Crystal & Symmetry & System & Functional & Remark & Result \\
\hline
YbPb3 & - & film with its surfaces parallel to the (111) planes, ≈8 Å thick, Pb → Sn substitution at the outermost Pb sites & PBEsol & doubtful & average DOS within approximately ±0.2 eV of the Fermi level 0.771 states/eV per atom \\
tetragonal BaLa4FeCu4O13 & P4/m & neutral O-site vacancy (next to 2 Fe), cell size N_atoms = 46 & PBEsol & - & average DOS within approximately ±0.4 eV of the Fermi level 0.244 states/eV per atom; spin polarization around the Fermi energy -25.77 %; largest local magnetic moment (spin contribution) 2.828 μB \\